alpha-CuInSe$_2$, uniaxially strained by +1% along [001] by PBE+D3(BJ) -> strain energy per atom 0.216 meV/atom, uniaxial tensile stress (negative in compression) 0.348 GPa